gamma-Nb4N3 (space group I4/mmm) by r2SCAN → density 8.25 g/cm³, energy above competing phases 80 meV/atom, cohesive energy 6.86 eV/atom, states at Fermi level 0.35 per eV per atom [expt.: NbN0.75 (alloy, tetragonal, I4/mmm): density 8.32 g/cm³ (300 K, 42.9 at.% N)]
Ti2Mo3Si3 (space group I4/m) by r2SCAN+rVV10 → density 6.74 g/cm³, energy above competing phases -19 meV/atom, cohesive energy 5.93 eV/atom, states at Fermi level 0.63 per eV per atom
Hf₂TcH (space group I4̄m2) by PBEsol → density 13.05 g/cm³, states at Fermi level 0.65 per eV per atom
Li₂MgIn₃ (space group Pmma) by r2SCAN → density 5.12 g/cm³, energy above competing phases 46 meV/atom, cohesive energy 2.27 eV/atom, states at Fermi level 0.29 per eV per atom